The band of the Ga-Cl stretch of Cl bonded to Ga (3 modes per cell) on GaN(0001), with three Cl for every four top Ga atoms (1.0 nm² cell) was studied in PBEsol (remark: the slab has an unscreened polarization field; less sure, as it couples to atoms that were held), where its harmonic vibrational frequency (intensity-weighted average) equals 396 cm^-1. The band of the O-H stretch of OH bonded to Si (2 modes per cell) at the reacting site after the step La-O-H* + HfCl4 → La-O-HfCl3* + HCl (earlier: LaCp3 binds at O-H and loses Cp as CpH, then H2O replaces the grafted group's Cp with OH, releasing CpH (twice)) on hydroxylated (101) face of α-cristobalite SiO₂ with 4.9 OH nm⁻² present as single silanols (1.6 nm² cell) was studied in r²SCAN+rVV10 (remark: such values missed their lab check in r2SCAN+rVV10; the product may have lower forms), where its harmonic vibrational frequency (intensity-weighted average) equals 3803 cm^-1, its anharmonic wavenumber ν̃_anh (Morse approximation) equals 3615 cm^-1 and its ω_harm (D in place of H) equals 2770 cm^-1. Within PBEsol, the band of the bend of OH bonded to Ga (4 modes per cell) at the reacting site before the step O-H* + SiMe3(NMe2) → O-SiMe3* + HNMe2 on GaAs(110), with one OH on each top Ga and one H on each top As (1.4 nm² cell) is found to have a harmonic vibrational frequency (intensity-weighted average) of 841 cm^-1. The band of the bend of OH bonded to Ga (one mode per cell) at the reacting site before the step O-SnMe3* + H2O → O-SnMe2(OH)* + CH4 (earlier: SnMe4 binds at O-H and loses Me as CH4) on amorphous InGaZnO₄ with 6.9 OH/nm² (1.2 nm² cell) was studied in PBEsol (remark: such values missed their lab check in r2SCAN+rVV10; one small patch, and a learned potential made the glass), where its wave number (harmonic) equals 804 cm^-1. Within rev-vdW-DF2, the band of the skeletal bend at CH bonded to two C and Pt (mixed with the skeletal bend at Pt bonded to eight C; bend of CH bonded to two C and Pt; one mode per cell) at the reacting site after the step Pt(MeCp)Me3 → C9H15Pt* + H* (Pt(MeCp)Me3 dissociates at a C-H bond of the ring's methyl) on bare (111)-oriented Ir (1.0 nm² cell) (remark: such values missed their lab check in r2SCAN+rVV10; the product may have lower forms) is found to have a wave number (harmonic) of 794 cm^-1. Within PBEsol, the band of the Pt-C stretch of CH3 bonded to Pt (one mode per cell) at the reacting site after the step Pt(MeCp)Me3 → Pt(MeCp)Me2* + Me* on Ru(0001) covered by a quarter monolayer of hcp-hollow O in a (2×2) structure (1.0 nm² cell) (remark: such values missed their lab check in r2SCAN+rVV10; the product may have lower forms) is found to have a wave number (harmonic) of 527 cm^-1. The band of the symmetric C-H stretch of CH3 bonded to Si (one mode per cell) at the reacting site after the step SiH3CH3(g) → SiH3* + CH3* (at the two atoms of one dimer (bare Si and bare Si)) on otherwise H-passivated Si(001)-(2×1) surface (2.4 nm² cell) was studied in r²SCAN+rVV10 (remark: the product may have lower forms), where its wave number (harmonic) equals 3022 cm^-1, its anharmonic wavenumber ν̃_anh (Morse approximation) equals 2894 cm^-1 and its ω_harm (D in place of H) equals 2168 cm^-1. Within r²SCAN, a Mg_Hf-Hᵢ pair in o-HfO₂ (Pca2₁) (charge -1, C1 symmetry, local vibrational mode: the highest of 2, mainly a stretch of O-H) is found to have a wave number within the harmonic approximation of 3646 cm^-1, a wavenumber ν̃ in the harmonic approximation for ²H on the defect's H site of 2650 cm^-1 and a harmonic wavenumber after ¹⁶O → ¹⁸O isotopic substitution of one oxygen atom 0.97 Å from the defect's hydrogen of 3635 cm^-1.